First-principles data

Q: What does HISS give for low-density amorphous InGaZnO4 (4.75 g/cm³) with one O atom replaced by Cl (O site with Ga–O = 1.83 Å, Zn–O = 2.00 Å and In–O = 2.06 Å before defect formation) (remark: a learned potential made the glass; not checked against measurements; one site in one model; the ion has left its site, so it's more like an interstitial near a neutral vacancy)?
A: The transition level below conduction band (+1/-1) is -0.02 eV.